* hydroxylated monoclinic HfO2(-111) surface (2.3 terminal OH/nm², 2.3 bridging OH/nm²), surface O atom (bonded to 3 Hf, and to Hf of the adsorbate; 1.1 Å below the adsorbate-free surface's top heavy atom) beside the adsorbed product of the step O-Hf(C5H5)(NMe2)2* + O3 → O-Hf(C5H5)(NMe2)(NMeCH2-OOOH)* (earlier: HfCp(NMe2)3 binds at O-H and loses NMe2 as HNMe2), at a coverage of 0.76/nm²: r²SCAN+rVV10 (remark: the product may have lower forms) length of the shortest oxygen–hafnium bond 2.21 angstrom, longest O–Hf bond 2.31 angstrom, distance from surface O to the bonded Hf atom of the adsorbate 2.19 angstrom